At the RS-DDH level, a N(O) center (site 1 of 4) in ordered Ba₀.₅Ca₀.₅SnO₃ (Pmn2₁) (site fraction 1/24) (remark: doubtful) shows a computed largest E<sub>g</sub> near the Fermi energy of 3.182 eV. At the MS-PBEl level, a (0001)-oriented trigonal SnTe<sub>2</sub> surface (P-3m1, #164) (22.8 Å thick film) shows a WF of 4.89 eV. At the DFT-PBEsol level, rhombohedral BiAm (R-3m, #166) (remark: doubtful) shows a near-Fermi-level density of states (DOS, window half-width ≈ 0.4 eV) of 2.253 states/eV per atom. At the PBE0 level, indium incorporated on the aluminum sublattice (In<sub>Al</sub>) in monoclinic AlNa<sub>3</sub>F<sub>6</sub> (P2<sub>1</sub>/c, #14) (1/4 substitution) shows a computed largest E<sub>g</sub> near the Fermi energy of 9.062 eV and a computed energy gap between occupied and unoccupied states of 9.062 eV. At the DFT (LDA) level, a (11-20)-oriented rhombohedral AlBAs<sub>2</sub> surface (R3m, #160) (9.2 Å thick film) shows an EA of 4.74 eV. According to DFT-PBEsol, Zr2ZnN (Cmcm) has an atomic volume of 15.2 Å^3/atom. At the MEAM (force field) level, a (11-20)-oriented rhombohedral Ni<sub>2</sub>FeMn surface (R3m, #160) (4.9 Å thick film) shows a surface energy per unit area of 1.94 J/m^2. At the DFT-r2SCAN level, niobium incorporated on the zinc sublattice (Nb<sub>Zn</sub>) (site 4 of 5) in 15R-ZnS (Nb doping level: 20%) shows a unit-cell edge length a of 3.731 Å, a length of lattice vector c of 49.09 Å, an average bond length at the dopant site (4 nearest neighbors) of 2.476 Å and a change in average atomic volume of 0.784 %. At the DFT-HSE06 level, a (100)-oriented orthorhombic ordered AlP<sub>0.5</sub>As<sub>0.5</sub> surface (Pmn2<sub>1</sub>, #31) (9.8 Å thick film) shows an E<sub>vac</sub> − E<sub>VBM</sub> of 6.10 eV. At the DFT-r2SCAN level, Cl substituting for O (next to 2 Ag) in Ba2AgO3 (Immm) (1 in 15) shows a near-Fermi-level density of states (DOS, window half-width ≈ 0.4 eV) of 0.081 states/eV per atom. According to SevenNet-0 (machine-learned potential), a (100)-oriented tetragonal MnW<sub>4</sub> surface (I4/m, #87) (10.3 Å thick film) has a surface energy per unit area of 3.64 J/m^2. At the DFT-HSE06 level, bismuth incorporated on the beryllium sublattice (Bi<sub>Be</sub>) in zincblende BeS (F-43m, #216) (Bi doping level: 6.25%) (remark: doubtful) shows a total spin moment per cell of 0.250 μ_B and a largest atomic spin magnetic moment of 0.073 μ_B.